compound  symmetry  functional  bulk modulus [GPa]
Ag4SnBi  F-43m  DFT (r2SCAN)  76
Ag$_2$ZnSiSSe$_3$  Cm  DFT (PBEsol)  63
PtIr$_2$Si$_2$  P$\bar{3}$m1  PET-OMat-S (machine-learned potential)  207
C$_9$H$_8$BrNTe  P$\bar{1}$  rVV10  12